[r²SCAN+rVV10] Na8Li25F33 (space group P-3m1): calculated smallest valence-to-conduction band separation at the same k-point = 8.68 eV
[r²SCAN0] SrZnF4 (space group I41/a): calculated smallest valence-to-conduction band separation at the same k-point = 8.85 eV, ρ_calc = 4.47 g/cc, formation energy ΔEcp relative to the most competing phases = 20 meV per atom
[HSE06 hybrid DFT] BaP2O3N2 (space group Pmn2_1): calculated smallest valence-to-conduction band separation at the same k-point = 6.24 eV
[HSE06 hybrid DFT] TlVMo3S8 (space group R-3m): calculated smallest valence-to-conduction band separation at the same k-point = 1.84 eV